With PBEsol ΔSCF on r2SCAN geometries, we obtain for Au at the Ga position in beta-gallia (charge -2, on the Ga site with 6 O at 1.94 to 2.07 Å, atom: O with 2 Ga at 1.86 to 1.88 Å and 1 Au at 2.04 Å, 2.0 Å from the defect) (remark: such values missed their lab check) a core-level O 1s binding-energy shift (relative to the same site in the perfect crystal) of -0.87 eV and a core-level O 1s binding-energy shift (relative to the mean over O's sites in the perfect crystal) of -1.09 eV.
With r2SCAN+rVV10, we obtain for a surface O atom (bonded to 2 H and Hf; donating an H bond to O; 0.1 Å below the adsorbate-free surface's top heavy atom) beside reacted SiI4 (split into I3Si (on O) and I (on Hf)) on a-HfO₂ (6.7 OH/nm²) (coverage 0.84 × 10¹⁴ cm⁻²) (remark: one small patch, and a learned potential made the glass; other products may be lower) a shortest bond length O-H of 0.96 Å, a longest bond length O-H of 1.00 Å, a bond length O-Hf of 2.25 Å and a hydrogen-bond length from H to its acceptor (donated to O) of 1.66 Å.
Calculations on the reaction Ir(CH2CHCHCH2)(Cp)* → Ir(cyclo[CCHCHCHCH])(CH2CHCHCH2)* + H* on Ir(211) precovered with 1.6 (Cp) per nm² (surface cell area 1.82 nm²) with harmonic transition-state theory on optB88-vdW//rev-vdW-DF2 (remark: the same calculation in rev-vdW-DF2 missed its lab check on clean surfaces' barriers; the barrier may be too high, as the path starts above the reactants' lowest state; may be too fast, as any rise to the separated fragments isn't counted) yield a log10 of the forward rate constant in s⁻¹ (200 °C) of 1.8, a log10 of the forward rate constant in s⁻¹ (300 °C) of 3.6, a log10 of the forward rate constant in s⁻¹ (400 °C) of 4.8 and a log10 of the reaction probability per collision from the gas (300 °C, if the layer doesn't block it) of 0.0.
Calculations on a W atom (in Cl3W; bonded to 3 Cl, and to 6 Al of the surface) of the adsorbed product of the step WCl4* → WCl3* + Cl* (earlier: WCl5 dissociates at its bond to Cl) on adsorbate-free Al(111) (coverage 0.91 × 10¹⁴ cm⁻²) with RPBE ΔSCF on r2SCAN+rVV10 geometries (remark: not checked against measurements; the product may have lower forms; less sure for a transition metal in a compound) yield a core-level W 4f7/2 binding-energy shift (relative to W bonded to 6 F in gaseous WF6, after adding the adsorbate-free surface's work function) of -10.43 eV.
Calculations on a 4-atom Zn cluster on Si(100)-(2×1), with one H on each dimer atom (lowest flat-lying form) with r2SCAN+rVV10 yield a shortest Zn-Zn distance within the cluster of 2.49 Å, a shortest distance to a surface H atom of 2.58 Å, a net Bader charge on the cluster of 0.40 e, a net Hirshfeld spin moment on the cluster of 0.0 μB and an adhesion energy against the free cluster frozen in this shape (positive if bound) of 1.67 eV.
With RPBE//rev-vdW-DF2, we obtain for the reaction Ti(N(CH3)2)2Cl2* → Ti(CH3NCH2)(N(CH3)2)Cl2* + H* on Al-terminated γ-TiAl(110) precovered with 5.8 C2H5 per nm² (1.37 nm² cell) (remark: the surface itself rearranges; may include a further rebuilding of the surface; it binds differently on the clean surface) an energy of the transition state less that on the clean surface, both relative to the gas of 1.96 eV.
With r2SCAN+rVV10, we obtain for TiO₂:Dy,F (rutile, 1 Dy_Ti + 1 F_O in 16 f.u.) (stress-free Cm structure, most stable atomic arrangement found, ideal rutile cell setting (a ≤ b)) (remark: this method missed its lab check; the rutile cell can't hold a distortion that may lower it; the cell is polar, so this may be a frozen ferroelectric's response; undoped rutile TiO2 comes out much too soft) a soft-mode frequency along a of 71 cm-1, a soft-mode frequency along b of 71 cm-1, a soft-mode frequency along c of 60 cm-1, a soft-mode share of the ionic permittivity along a of 0.41, a soft-mode share of the ionic permittivity along b of 0.42 and a soft-mode share of the ionic permittivity along c of 0.49.
With optB88-vdW//rev-vdW-DF2, we obtain for adsorbed Ru(acac)2(CO)₂ → adsorbed Ru(acac)(CO)₂ + adsorbed acac on Ru(0001) pre-covered by NH at 3.8 nm⁻² (1.59 nm² cell, acac: acetylacetonate) (remark: the same calculation in rev-vdW-DF2 missed its lab check on clean surfaces' barriers; any barrier to entering the layer is left out; DFT didn't follow the whole path) an energy of the transition state relative to the gas-phase reactant of -1.52 eV.
With ωB97M-V//r2SCAN+rVV10, we obtain for EtOH adsorbed on GaAs(100)-(2×2), ending in As dimers with one H each (molecular adsorbate, areal density 0.78 nm⁻²) (remark: not checked against measurements) an adsorption energy (negative if bound) of -0.51 eV.
With r2SCAN with HSE06 band edges, we obtain for Pd at the Ta position in anosovite-type tantalum(V) nitride (at the 4c site, 6-fold coordinated by nitrogen (mean distance 2.08 Å), palladium and tantalum chemical potentials of -0.16 and -1.68 eV with the elements taken as zero) (remark: a lower state may be missing; not checked against measurements) a formation energy with Fermi level at valence band top (charge -1) of 7.17 eV, a formation energy with Fermi level at valence band top (charge -2) of 8.57 eV and a formation energy with Fermi level at valence band top (charge -3) of 10.24 eV.
Calculations on an N atom (in C4H13N2Si; bonded to 2 C and Si) of the adsorbed product of the step O-H* + SiH(NMe2)3 → O-SiH(NMe2)2* + HNMe2 on hydroxylated (111) surface of bixbyite-type In₂O₃ with a bridging OH coverage of 3.4 nm⁻² (coverage 0.56 × 10¹⁴ cm⁻²) with r2SCAN+rVV10 (remark: the product may have lower forms) yield a bond length N-C of 1.45 Å, a bond length N-Si of 1.70 Å and a height above the adsorbate-free surface's top heavy atom of 2.6 Å.
With rev-vdW-DF2//r2SCAN+rVV10, we obtain for restructured clean m-ZrO₂(001) after substituting 2 Cl for each of 2.8 O atoms per nm² (1.07 nm² surface cell) (remark: a rebuilt layer, which a real surface needn't reach) a shift of the vacuum level from the unmodified surface (against the potential deep in the slab) of 0.25 eV.